DFT results

non-crystalline SiO₂ with 4.1 surface OH groups per square nanometer, MoO2Cl2 adsorbed on a full inhibitor layer of dichlorodimethylsilane (bound by SiMe2Cl2 + H* → SiC2H6Cl* + HCl; 2.8 per nm²), 1.45 nm² cell / HSE06-D3(BJ)//r2SCAN+rVV10 (remark: not checked against measurements; one patch of a glass that a learned potential made; the slab has a lower form) / molecular adsorption energy, E(surface + molecule) − E(surface) − E(molecule) -0.57 eV
amorphous Al2O3 with 7.2 OH per nm², Hf(NO3)4 adsorbed, 1.11 nm² cell / optB88-vdW//r2SCAN+rVV10 (remark: not checked against measurements; includes a surface proton's move; one patch of a glass that a learned potential made; the slab has a lower form) / molecular adsorption energy, E(surface + molecule) − E(surface) − E(molecule) -2.33 eV